- SnSiO4 (I-4), (100) surface, 10.5 Å film: RPBE electron affinity 5.11 eV
- ScSbSeTe<sub>2</sub>, atomically thin sheet: WC electron affinity 4.70 eV
- Mg<sub>2</sub>CaSb<sub>2</sub> (No. 164), (0001) surface plane, 22.4 Å film: HSE06@PBE electron affinity 2.43 eV
- AgIrLa<sub>2</sub>Sb<sub>2</sub> (No. 160), (11-20) surface plane, 7.1 Å film: PBE electron affinity 3.23 eV
- wurtzite cadmium(II) telluride (No. 186), (11-20) surface plane, 4.6 Å film: revPBE+D3(BJ) electron affinity 2.83 eV; vs observed: CdTe (zinc blende, F-43m): electron affinity 4.3 eV
- rutile tin(IV) oxide, (1 0 0) surface plane, 9.7 Å film: r2SCAN electron affinity 6.21 eV; vs observed: SnO2 (P42/mnm): electron affinity 4.3 eV
- ZrHfSr<sub>2</sub>O<sub>6</sub> (No. 87), (1 0 0) surface plane, 5.7 Å film: PW91 electron affinity 0.92 eV
- GaScN<sub>2</sub> (No. 156), (11-20) surface plane, 5.1 Å film: LDA electron affinity 2.97 eV
- zinc-blende cadmium monosulfide (No. 216), (1 1 0) surface plane, 12.6 Å film: LDA electron affinity 4.44 eV; vs observed: CdS (P63mc): electron affinity 4.5 eV (n-type)
- ZnMgO<sub>2</sub> (No. 26), (0 1 0) surface plane, 11.2 Å film: HSE06@PBE electron affinity 3.16 eV
- cubic indium mononitride, (1 1 0) surface plane, 3.5 Å film: optB88-vdW electron affinity 4.30 eV; vs observed: InN (P63mc): electron affinity 5.8 eV
- Al5P3As2 (R3m), (11-20) surface, 7.9 Å film: rSCAN electron affinity 4.32 eV
- AuRbI<sub>3</sub> (No. 12), (1 0 0) surface plane, 11.7 Å film: SCAN electron affinity 4.34 eV
- GeTiO<sub>3</sub> (No. 148), atomically thin sheet, 2 layers: PBEsol electron affinity 3.97 eV
- Hf<sub>3</sub>S<sub>3</sub>Te<sub>2</sub>Se, atomically thin sheet: PBEsol electron affinity 4.82 eV
- Ga<sub>3</sub>P<sub>2</sub>As (No. 44), (0 1 0) surface plane, 17.8 Å film: RPBE electron affinity 4.01 eV